the reaction Mo(PhEt)2(g) + 22 CH3CH2OH(g) → Mo(s) + 22 CH3CHO(g) + 16 CH4(g), PhEt: ethylbenzene / ωB97M(2) with measured sublimation enthalpies (remark: the same calculation in ωB97M-V missed its lab check) / reaction enthalpy ΔH at T = 298 K 1.60 eV
reaction Ru(CH3)Cp(CO)2(g) + 8 O2(g) → Ru(s) + 6 CO2(g) + 2 CO(g) + 4 H2O(g) / CCSD(T) with measured sublimation enthalpies / reaction enthalpy ΔH at T = 298 K -34.97 eV